gas-phase ion-pair formation e⁻ + Nb(O)Et3 → NbEt3⁺ + O⁻ + e⁻ | r2SCAN-D4//ωB97X-D3(BJ) (remark: not checked against measurements) | thermochemical threshold at 0 K 11.80 eV
α-GaN, complex formed by a Mn-for-Ga substitution and a S-for-N substitution, charge 0, spin 5/2, about Cs symmetry, nucleus: Ga with 4 N at 1.91 to 1.97 Å, 3.3 Å from the atom with the most spin | HSE06 (remark: the isotropic part lacks core polarization) | ⁶⁹Ga A-tensor eigenvalue of least magnitude 8.15 MHz | intermediate-magnitude principal value of the ⁶⁹Ga hyperfine tensor 8.57 MHz | ⁶⁹Ga A-tensor eigenvalue of largest magnitude 10.6 MHz
amorphous In-Zn oxide (In:Zn = 1:2), O atom (bonded to 1 In and 3 Zn; 3.06 Å from the defect) at an O vacancy holding two H (charge 0; as two H on metals; the missing O was bonded to 1 In and 3 Zn; nearest metals Zn at 1.9 Å, Zn at 2.0 Å, In at 2.1 Å, Zn at 2.7 Å and Zn at 2.9 Å) | HSE06 on r2SCAN geometries (remark: such values missed their lab check; a learned potential made the glass) | ¹⁷O NMR quadrupolar coupling parameter C_Q 1.55 MHz
α-cristobalite SiO2(101) with 4.9 single silanols per nm², reaction O-WCl4* + H2O2 → O-WCl3(OOH)* + HCl (co-reactant's ligand exchange; following O-H* + WCl5 → O-WCl4* + HCl; the grafted W is bonded to one O and one OH of the surface), 1.63 nm² cell | r2SCAN+rVV10 (remark: the saddle may be that of another motion) | d(W–O) at the TS (bond formed) 1.93 angstrom | d(H–O) at the TS (bond formed) 0.97 angstrom | d(H–Cl) at the TS (bond formed) 1.31 angstrom | transition-state interatomic distance of the O–H bond broken in the reaction, smaller of two values 1.70 angstrom | TS bond length of the longer of the two O–H bonds that are cleaved 2.01 angstrom | R(W-Cl) in the transition-state geometry, bond broken 3.80 angstrom